Calculated properties

- substrate-free ZrO2 film with a thickness of 5 cation layers, cut parallel to the (111) plane of the polar Pca21 crystal, polar axis c, with 3 NH3 taken up on each face per 46 Å² cell: r²SCAN+rVV10 (remark: not checked against measurements; includes the effect of the field from its faces' net charge) excess normal force per unit width per face along the 7.17 Å cell edge (positive in tension) -0.03 N/m, excess stress per surface transverse to the 7.17 Å cell edge (positive values tensile) 0.23 N/m, absolute excess shear stress per surface along the 7.17 Å lattice vector 0.08 N/m